Crystal, Case, Functional, Remark, Result
gas-phase silylation reaction CuCl + SiHCl3 → Cu(SiCl3) + HCl, -, r2SCAN-D4//ωB97X-D3(BJ), not checked against measurements, H(products) − H(reactants) at 298 K 39.6 kJ mol⁻¹
the gas-phase reaction SnCl3(NHiPr) → SnHCl3 + HN=CMe2, -, ωB97M(2)//PBE0-D3(BJ), not checked against measurements, "molar enthalpy of reaction, Δ_rH_m, at 298 K 91.6 kJ mol⁻¹"
the gas-phase reaction Nb(NtBu)H(NEt2)2 → Nb(NtBu)(NEt2) + HNEt2, -, CCSD(T)//PBE0-D3(BJ), not checked against measurements; a ground state's spin is unsure, "molar enthalpy of reaction, Δ_rH_m, at 298 K 323.3 kJ mol⁻¹"
the gas-phase reaction Ta(CH3O)5 → Ta(CH3O)3(HCHO) + CH3OH, -, optB88-vdW//PBE0-D3(BJ), not checked against measurements, 298 K enthalpy of reaction 189.0 kJ mol⁻¹
gas-phase reaction Co(MeCp)(C2H4)2 + NH3 → Co(NH2)(C2H4)2 + MeCpH, -, ωB97M(2)//PBE0-D3(BJ), not checked against measurements; far from the other functionals, "molar enthalpy of reaction, Δ_rH_m, at 298 K 312.9 kJ mol⁻¹"
gas-phase oxidative addition of Si2H6 to PtCl2(CO) to form Pt(SiH3)2Cl2(CO), -, r2SCAN-D4//ωB97X-D3(BJ), "the same calculation in ωB97M-V missed its lab check on transition metals' reaction enthalpies; a species has a lower, rearranged form", H(products) − H(reactants) at 298 K -174.8 kJ mol⁻¹
gas-phase reaction NbMe5 + NH3 → NbMe4(NH2) + CH4, -, ωB97M-V//PBE0-D3(BJ), not checked against measurements, "molar enthalpy of reaction, Δ_rH_m, at 298 K -104.5 kJ mol⁻¹; reaction free energy at 298 K and 1 bar -101 kJ mol⁻¹; reaction free energy at 500 K and 1 bar -100 kJ mol⁻¹; reaction free energy at 700 K and 1 bar -98 kJ mol⁻¹"
gas-phase reaction Fe(acac)2 + H2O → Fe(OH)(acac) + Hacac, acac: acetylacetonato, PBE0-D3(BJ), not checked against measurements, "molar enthalpy of reaction, Δ_rH_m, at 298 K 101.3 kJ mol⁻¹; entropy change of the reaction at 298 K and 1 bar 63 J/(mol K)"